Compound	Space group	Case	Method	Result
C16H4Cl4N4	P-1	at 0.5 GPa	HSE12s	calculated E_gap 2.27 eV
InAl4PAs4	Imm2	-	r²SCAN	volume 23.4 Å³ per atom